Calculated properties

Ga5AlN3Sb3 [Pm] by DFT (LDA) => mean density of states in a window of roughly ±0.4 eV centred on E_F 0.137 states/eV per atom
NbMo3 [R-3m] by DFT-PBEsol => mean density of states in a window of roughly ±0.2 eV centred on E_F 0.493 states/eV per atom, mean magnitude of the group velocity on the Fermi surface 7.477 10⁵ m/s
Y2IrNi [Fm-3m] by DFT (r2SCAN) => average volume per atom 19.6 Å³/atom
VZn3 [Pm-3m] by WC => C44 96.80 GPa, Poisson's ratio ν_H in the Hill approximation 0.268, longitudinal wave speed c_L in a polycrystal 5.505 km s⁻¹, polycrystalline transverse sound velocity 3.102 km s⁻¹, θ_D from the mean sound velocity 432.7 K
WCoAl2 [P4/mmm] by DFT-PBE => average volume per atom 13.5 Å³/atom
Sc3GaO6 [R3], under 10 GPa by r2SCAN+D3(BJ)-ATM => m_h* (harmonic average over directions) 1.189 m_e
ZrNi4Pd [F-43m] by SevenNet-l3i5 (machine-learned potential) => average volume per atom 13.1 Å³/atom
LuPd4P2 [P4_2/mnm] by DFT-PBEsol (remark: without LO-TO splitting) => highest optical phonon frequency at Γ 369 cm-1